Cr3 Cu1 N1 (P-4m2), on the lattice of Cr3AgN
functional: PBEsol
magnetic moment per atom: 0.00 Bohr magnetons per atom

tetragonal SrHfO3 (I4/mcm)
functional: PBE
total (electronic + ionic) dielectric constant: 38.9
experimental value: SrHfO3 (Pnma): static permittivity 19 (approximate value)

Bi1 Nb1 O6 Pb2 (P4/mmm)
functional: SevenNet-l3i5 (machine-learned potential)
average volume per atom: 15.6 A^3/atom

Ge1 Si5 (P3m1)
functional: HSE06@PBE
calculated band-gap energy: 0.92 eV

TiNbSi2 (Immm), -2.4% uniaxial strain along [010]
functional: PBEsol
electronic DOS in a window of about ±0.2 eV centered on the Fermi energy: 0.538 states/eV per atom
average Fermi velocity: 5.147 10⁵ m/s
ΔE vs. the undeformed cell: 4.047 meV/atom
axial stress under uniaxial loading (tensile positive): -3.299 GPa

FeTi2P2Cl2 (Cm)
functional: r2SCAN
remark: doubtful: the average over energy may be far from the value at the Fermi level itself, and can even change the other way
electronic DOS in a window of about ±0.2 eV centered on the Fermi energy: 0.642 states/eV per atom

Nb1 W6 (C2/m), +3% biaxial strain in the (001) plane
functional: GFN1-xTB (tight binding)
ΔE vs. the undeformed cell: 51.02 meV/atom
mean in-plane normal stress in the tension-positive convention: 14.75 GPa

Na3Ba3BiP2 (P-6), +3.6% shear strain between [0001] and [11-20]
functional: HSE06@PBE
calculated minimum direct band gap: 1.113 eV

zinc silicon nitride (R3m)
functional: LDA
remark: doubtful
electron effective mass m*: 0.44 m0

Pb8 Se7 Te1 (C2/m), -1% biaxial strain in the (100) plane
functional: r2SCAN
lattice parameter a: 15.37 angstrom
lattice constant b: 8.710 angstrom
unit-cell edge length c: 7.550 angstrom
mass density: 8.131 g/cc
mean NN distance: 3.083 angstrom
shortest Te nearest-neighbour distance: 3.185 angstrom

C2 Ta1 W1 (R-3m)
functional: PET-OMat-S (machine-learned potential)
E<sub>f</sub>: -0.19 eV per atom

MgAg2 (Immm), -2.25% uniaxial strain along [001]
functional: PBEsol
average volume per atom: 17.1 A^3/atom

hexagonal erbium disilicide
functional: PBEsol
average volume per atom: 17.8 A^3/atom

Ge2 S3 Sn1 (I4/mmm), on the lattice of SnGe2Se3
functional: PBEsol
mean NN distance: 2.642 angstrom
mean distance d<sub>avg</sub> of the 6 nearest atoms from the S site: 2.853 angstrom

Ag1 F6 K2 Ru1 (Fm-3m)
functional: LDA
remark: doubtful: it includes the strain energy of another functional's geometry
E<sub>f</sub>: -2.29 eV per atom

Cd3Sc2SiO8 (Cm)
functional: PBE
E<sub>f</sub>: -2.06 eV per atom